DFT results

Compound; Space group; Functional; Valence-band separation Ev1 − Ev2 within the VBM spin channel [eV]
monoclinic Na2BaRuF8; P2/m; r²SCAN; 0.71
monoclinic NiIr2F8; C2/m; r2SCAN+U; 0.17
monoclinic Rb2Sc2NpSe6; C2/m; r2SCAN+rVV10; 0.03
orthorhombic AgScPuS4; Imma; r²SCAN; 0.22